Calculated properties

[r²SCAN with HSE06 band edges] zinc blende ZnS in F-43m, Ge-for-Zn substitution (Ge(Zn)) (remark: a charge may not be stable): no-phonon line energy for electron trapping by the defect in charge state +1 = 1.70 eV, structural relaxation energy after a defect of charge +1 captures an electron = 0.54 eV, mean phonon energy of the q → q − 1 electron-capture transition with q = +1 = 36 meV, lower bound on the HR factor for electron capture at charge +1 = 15.2, classical ΔEb for nonradiative electron capture at charge +1 = 0.63 eV, full width at half maximum of the emission band at 300 K for electron capture at charge +1 = 0.42 eV
[r²SCAN+rVV10 with HSE06 band edges] monoclinic As2Se3 in P21/c, interstitial Ni (remark: a lower state may be missing; a charge may not be stable): no-phonon line energy for electron trapping by the defect in charge state +1 = 1.26 eV, structural relaxation energy after a defect of charge +1 captures an electron = 0.88 eV
[DD-RSH-CAM] orthorhombic Ta3N5, Re-for-Ta substitution (Re(Ta)), 8f Wyckoff site, 6 N neighbours, mean distance 2.09 Å: ZPL (h⁺ capture at q = +1) = 1.34 eV, dFC (hole capture, initial charge state +1) = 0.61 eV, mean phonon energy Eph for capture of a hole by the +1 charge state = 64 meV, lower bound to the Huang-Rhys S factor for hole capture at a centre in charge state +1 = 9.4, classical barrier for nonradiative hole capture in charge state +1 = 0.22 eV, vertical emission energy for radiative hole capture by the +1 state = 0.73 eV
[DFT-HSE06] ordered Mg0.25Zn0.75Se in P-43m, vanadium-for-Mg substitution, ordered alloy (remark: this method missed its lab check on levels): ZPL (h⁺ capture at q = 0) = 1.48 eV, dFC (hole capture, initial charge state 0) = 0.40 eV, mean phonon energy Eph for capture of a hole by the 0 charge state = 22 meV, lower bound to the Huang-Rhys S factor for hole capture at a centre in charge state 0 = 17.6, classical barrier for nonradiative hole capture in charge state 0 = 0.74 eV, vertical emission energy for radiative hole capture by the 0 state = 1.08 eV